alpha-Zr
functional: DFT (r2SCAN)
density of states within about 0.2 eV of the Fermi level: 0.853 states/eV per atom
mean Fermi velocity: 3.715 10⁵ m/s
Drude plasma energy (mean over directions): 4.062 eV
Drude plasma energy (in the basal plane): 3.938 eV
Drude plasma energy (along c): 4.300 eV
resistivity times mean free path, ρλ (mean over directions): 14.54 10⁻¹⁶ Ω m²

MoN<sub>4</sub>Zr<sub>3</sub> [P-6m2]
functional: DFT (PBEsol)
density of states within about 0.2 eV of the Fermi level: 0.548 states/eV per atom
shear modulus (Hill average): 117.3 GPa
Young's modulus (Hill average): 309.1 GPa
elastic constant C11: 449.0 GPa
elastic constant C12: 196.3 GPa
elastic constant C13: 187.3 GPa

Ag<sub>2</sub>TaTi [P-6m2], using the TiTaCu<sub>2</sub> cell parameters
functional: r2SCAN+SOC
density of states within about 0.2 eV of the Fermi level: 0.905 states/eV per atom

AlB2-type B<sub>2</sub>Zr
functional: PW91
density of states within about 0.2 eV of the Fermi level: 0.101 states/eV per atom

ZrWN [P4/nmm]
functional: DFT (PBE)
density of states within about 0.2 eV of the Fermi level: 0.873 states/eV per atom

ordered Hf<sub>0.75</sub>Zr<sub>0.25</sub>N [Pm-3m]
functional: DFT (PBEsol)
density of states within about 0.2 eV of the Fermi level: 0.311 states/eV per atom
shear modulus (Hill average): 168.0 GPa
Young's modulus (Hill average): 420.5 GPa
elastic constant C11: 636.1 GPa
elastic constant C12: 104.7 GPa
elastic constant C44: 122.5 GPa

A7 Sb, (10-10) in-plane biaxial strain of +2%, no out-of-plane cell relaxation
functional: DFT (PBE)
remark: doubtful
density of states within about 0.2 eV of the Fermi level: 0.070 states/eV per atom
Drude plasma energy (mean over directions): 1.839 eV

NNbTa [P4/nmm]
functional: DFT (PBE)
density of states within about 0.2 eV of the Fermi level: 0.549 states/eV per atom

AlBMo MAB phase
functional: rev-vdW-DF2
density of states within about 0.2 eV of the Fermi level: 0.233 states/eV per atom

CSi<sub>3</sub> [Fmm2]
functional: LAK
density of states within about 0.2 eV of the Fermi level: 0.226 states/eV per atom
mean Fermi velocity: 5.804 10⁵ m/s

LuAuSn [F-43m]
functional: WC
density of states within about 0.2 eV of the Fermi level: 0.071 states/eV per atom

Al<sub>6</sub>TaW [Cmmm]
functional: DFT (r2SCAN)
density of states within about 0.2 eV of the Fermi level: 0.321 states/eV per atom
shear modulus (Hill average): 104.9 GPa
Young's modulus (Hill average): 255.5 GPa
Poisson's ratio (Hill average): 0.218
longitudinal speed of sound in a polycrystal: 6.366 km/s
transverse speed of sound in a polycrystal: 3.825 km/s